Relaxed structures from a DFT study of the step SiH2* → SiH* + H* (earlier: SiH4 dissociates at its bond to H, then the fragment gives H to the face) on bare Ru(0001)

They can include metastable forms, forms that only their symmetry keeps from distorting, and reference structures, such as a clean host or a free molecule. Many lattices were held, and may come from another functional. Learned potentials proposed many of the starting structures, and made any amorphous part.

A slab (4 H, 64 Ru and 1 Si atoms), relaxed in r2SCAN+rVV10 with the first 32 atoms held:
69
Lattice="10.788 0 0 -5.394 9.3427 0 0 0 18" pbc="T T F"
Ru 0 1.557 4.75
Ru 2.697 1.557 4.75
Ru 5.394 1.557 4.75
Ru 8.091 1.557 4.75
Ru -1.348 3.893 4.75
Ru 1.348 3.893 4.75
Ru 4.045 3.893 4.75
Ru 6.743 3.893 4.75
Ru -2.697 6.228 4.75
Ru 0 6.228 4.75
Ru 2.697 6.228 4.75
Ru 5.394 6.228 4.75
Ru -4.045 8.564 4.75
Ru -1.348 8.564 4.75
Ru 1.348 8.564 4.75
Ru 4.045 8.564 4.75
Ru 1.348 0.779 6.876
Ru 4.045 0.779 6.876
Ru 6.743 0.779 6.876
Ru 9.44 0.779 6.876
Ru 0 3.114 6.876
Ru 2.697 3.114 6.876
Ru 5.394 3.114 6.876
Ru 8.091 3.114 6.876
Ru -1.348 5.45 6.876
Ru 1.348 5.45 6.876
Ru 4.045 5.45 6.876
Ru 6.743 5.45 6.876
Ru -2.697 7.786 6.876
Ru 0 7.786 6.876
Ru 2.697 7.786 6.876
Ru 5.394 7.786 6.876
Ru 0.009 1.549 9.013
Ru 5.403 1.55 8.996
Ru 2.702 1.551 8.984
Ru 8.101 1.556 8.992
Ru -1.338 3.89 9.006
Ru 1.354 3.889 9.001
Ru 4.049 3.891 9.001
Ru 6.752 3.893 8.991
Ru -2.685 6.227 9.002
Ru 0.007 6.225 8.985
Ru 2.703 6.231 9.008
Ru 5.403 6.23 8.985
Ru -4.047 8.564 9.005
Ru -1.342 8.555 9.005
Ru 1.359 8.559 8.999
Ru 4.059 8.555 8.997
Ru 1.371 0.778 11.041
Ru 5.402 3.107 11.037
Ru -2.726 7.801 11.046
Ru 2.733 7.804 11.045
Ru 5.398 7.775 11.039
Ru 4.036 0.793 11.059
Ru 6.751 0.792 11.061
Ru 9.44 0.76 11.057
Ru 0.022 3.074 11.066
Ru 2.706 3.087 11.063
Ru 8.074 3.097 11.089
Ru -1.425 5.417 11.123
Ru 1.429 5.403 11.121
Ru 4.07 5.452 11.061
Ru 6.731 5.453 11.058
Ru 0.009 7.876 11.123
H 9.43 2.288 12.139
H 5.394 0.03 12.183
H 2.732 4.654 12.171
H 8.047 4.665 12.181
Si 0.004 6.231 12.788

A slab (4 H, 64 Ru and 1 Si atoms), relaxed in rev-vdW-DF2 with the first 32 atoms held:
69
Lattice="10.788 0 0 -5.394 9.3427 0 0 0 18" pbc="T T F"
Ru 0 1.557 4.75
Ru 2.697 1.557 4.75
Ru 5.394 1.557 4.75
Ru 8.091 1.557 4.75
Ru -1.348 3.893 4.75
Ru 1.348 3.893 4.75
Ru 4.045 3.893 4.75
Ru 6.743 3.893 4.75
Ru -2.697 6.228 4.75
Ru 0 6.228 4.75
Ru 2.697 6.228 4.75
Ru 5.394 6.228 4.75
Ru -4.045 8.564 4.75
Ru -1.348 8.564 4.75
Ru 1.348 8.564 4.75
Ru 4.045 8.564 4.75
Ru 1.348 0.779 6.876
Ru 4.045 0.779 6.876
Ru 6.743 0.779 6.876
Ru 9.44 0.779 6.876
Ru 0 3.114 6.876
Ru 2.697 3.114 6.876
Ru 5.394 3.114 6.876
Ru 8.091 3.114 6.876
Ru -1.348 5.45 6.876
Ru 1.348 5.45 6.876
Ru 4.045 5.45 6.876
Ru 6.743 5.45 6.876
Ru -2.697 7.786 6.876
Ru 0 7.786 6.876
Ru 2.697 7.786 6.876
Ru 5.394 7.786 6.876
Ru 0.008 1.551 9.017
Ru 2.701 1.551 8.992
Ru 5.402 1.551 9.002
Ru 8.099 1.557 9
Ru -1.339 3.89 9.01
Ru 1.353 3.889 9.006
Ru 4.049 3.891 9.006
Ru 6.75 3.893 8.998
Ru -2.686 6.228 9.006
Ru 0.007 6.225 8.995
Ru 2.702 6.231 9.012
Ru 5.402 6.23 8.992
Ru -4.046 8.564 9.009
Ru -1.344 8.555 9.009
Ru 1.358 8.56 9.005
Ru 4.057 8.555 9.003
Ru 1.37 0.777 11.057
Ru 4.035 0.792 11.074
Ru 6.752 0.792 11.077
Ru 9.44 0.76 11.072
Ru 0.021 3.079 11.082
Ru 2.705 3.087 11.078
Ru 5.4 3.107 11.055
Ru 8.072 3.098 11.103
Ru -1.419 5.421 11.133
Ru 1.423 5.407 11.132
Ru 4.071 5.452 11.076
Ru 6.73 5.455 11.073
Ru -2.723 7.8 11.062
Ru 2.731 7.803 11.062
Ru 5.398 7.776 11.055
Ru 0.008 7.868 11.134
H 5.394 0.025 12.214
H 9.432 2.288 12.172
H 2.729 4.656 12.203
H 8.051 4.671 12.212
Si 0.005 6.229 12.834

A slab (4 H, 64 Ru and 1 Si atoms), relaxed in PBEsol with the first 32 atoms held:
69
Lattice="10.788 0 0 -5.394 9.3427 0 0 0 18" pbc="T T F"
Ru 0 1.557 4.75
Ru 2.697 1.557 4.75
Ru 5.394 1.557 4.75
Ru 8.091 1.557 4.75
Ru -1.348 3.893 4.75
Ru 1.348 3.893 4.75
Ru 4.045 3.893 4.75
Ru 6.743 3.893 4.75
Ru -2.697 6.228 4.75
Ru 0 6.228 4.75
Ru 2.697 6.228 4.75
Ru 5.394 6.228 4.75
Ru -4.045 8.564 4.75
Ru -1.348 8.564 4.75
Ru 1.348 8.564 4.75
Ru 4.045 8.564 4.75
Ru 1.348 0.779 6.876
Ru 4.045 0.779 6.876
Ru 6.743 0.779 6.876
Ru 9.44 0.779 6.876
Ru 0 3.114 6.876
Ru 2.697 3.114 6.876
Ru 5.394 3.114 6.876
Ru 8.091 3.114 6.876
Ru -1.348 5.45 6.876
Ru 1.348 5.45 6.876
Ru 4.045 5.45 6.876
Ru 6.743 5.45 6.876
Ru -2.697 7.786 6.876
Ru 0 7.786 6.876
Ru 2.697 7.786 6.876
Ru 5.394 7.786 6.876
Ru 0.009 1.55 8.993
Ru 2.701 1.551 8.967
Ru 5.403 1.551 8.976
Ru 8.099 1.557 8.973
Ru -1.337 3.889 8.986
Ru 1.353 3.887 8.981
Ru 4.05 3.891 8.981
Ru 6.75 3.893 8.972
Ru -2.687 6.228 8.981
Ru 0.007 6.225 8.969
Ru 2.704 6.231 8.987
Ru 5.402 6.23 8.967
Ru -4.047 8.564 8.986
Ru -1.344 8.556 8.984
Ru 1.36 8.56 8.98
Ru 4.058 8.555 8.977
Ru 1.37 0.779 11.007
Ru 4.037 0.793 11.023
Ru 6.748 0.792 11.026
Ru 9.438 0.763 11.02
Ru 0.02 3.075 11.032
Ru 2.706 3.089 11.027
Ru 5.402 3.107 11.004
Ru 4.069 5.451 11.025
Ru 6.731 5.452 11.022
Ru -2.726 7.802 11.012
Ru 2.732 7.804 11.011
Ru 5.397 7.777 11.005
Ru 8.074 3.1 11.051
Ru -1.426 5.417 11.08
Ru 1.429 5.402 11.078
Ru 0.007 7.876 11.08
H 5.394 0.027 12.142
H 9.429 2.29 12.096
H 2.73 4.655 12.131
H 8.05 4.666 12.141
Si 0.006 6.229 12.741
